Computed values

When NbTaLi6O8 in Pm is calculated with LDA (remark: doubtful: it includes the strain energy of another functional's geometry), the Li3NbO4–Li3TaO4 mixing energy (Pmn21 endmembers as reference) is 0.060 meV atom⁻¹.